DFT results

## Ge(100)-(2×1), with one SH and one H on each dimer, and every SH on the same side of the row, etch step (*Ge)2(*GeH)Ge(SH) + HF(g) + HF(g) → (*Ge)2(*GeH)GeF + HF(g) + H2S(g) (HF replacing SH, with a second HF as the proton's relay), at a site where one Ge atom starts bonded to S at 2.26, Ge at 2.45, Ge at 2.46, Ge at 2.50 Å, 1.28 nm² cell
r2SCAN+rVV10 results
product-state length of the new Ge-F bond: 1.77 Å

## Si0.5Ge0.5(100)(2×1) with one H per dimer atom, etch step (*Ge)2(*SiH)GeH + HF(g) + HF(g) → (*Ge)2(*SiH)GeF + HF(g) + H2(g) (HF replacing H, with a second HF as the proton's relay), cell area 1.22 nm²
r2SCAN+rVV10 results
remark: one random arrangement of the alloy
product-state length of the new Ge-F bond: 1.76 Å